Simulation summary

* WC in P-6m2, isostructural with WC, [1-100] shear on (0001), isotropic pressure held at 8 GPa, remaining stresses relaxed, stress and strain in excess of their hydrostatic values: r2SCAN shear stress (true) at 1.4% applied shear strain 4.71 GPa, shear stress (true) at 3.5% applied shear strain 11.7 GPa, shear stress (true) at 7% applied shear strain 22.7 GPa, shear stress (true) at 10.5% applied shear strain 32.2 GPa, shear stress (true) at 12.2% applied shear strain 35.8 GPa, shear stress (true) at 14% applied shear strain 38.7 GPa
* Ru in Fm-3m, shear plane (111), shear direction [-1-12], remaining stresses zero: RPBE shear stress (true) at 1.4% applied shear strain 1.96 GPa, shear stress (true) at 3.5% applied shear strain 4.93 GPa, shear stress (true) at 7% applied shear strain 10.3 GPa
* RuSi in Pm-3m, shear plane (123), shear direction [-1-11], remaining stresses zero: r2SCAN (remark: past the first instability in r2SCAN) shear stress (true) at 17.5% applied shear strain 19.0 GPa, shear stress (true) at 21% applied shear strain 19.0 GPa, shear stress (true) at 24.5% applied shear strain 18.6 GPa
* InAs in F-43m, shear plane (001), shear direction [100], remaining stresses zero: RPBE shear stress (true) at 1.4% applied shear strain 0.45 GPa, shear stress (true) at 3.5% applied shear strain 1.12 GPa, shear stress (true) at 7% applied shear strain 2.23 GPa, shear stress (true) at 10.5% applied shear strain 3.31 GPa, shear stress (true) at 14% applied shear strain 4.33 GPa, shear stress (true) at 17.5% applied shear strain 5.24 GPa
* ZrC in Fm-3m, shear plane (111), shear direction [11-2], remaining stresses zero: RPBE shear stress (true) at 1.4% applied shear strain 2.26 GPa, shear stress (true) at 3.5% applied shear strain 5.74 GPa, shear stress (true) at 7% applied shear strain 11.6 GPa, shear stress (true) at 10.5% applied shear strain 17.2 GPa, shear stress (true) at 14% applied shear strain 22.6 GPa
* IrO2 in P4_2/mnm, rutile-type structure, shear on (010) along [001], other stresses relaxed: RPBE shear stress (true) at 21% applied shear strain 22.1 GPa, shear stress (true) at 24.5% applied shear strain 25.1 GPa, shear stress (true) at 28% applied shear strain 27.6 GPa, shear stress (true) at 31.5% applied shear strain 29.8 GPa, shear stress (true) at 35% applied shear strain 31.0 GPa, shear stress (true) at 38.5% applied shear strain 31.6 GPa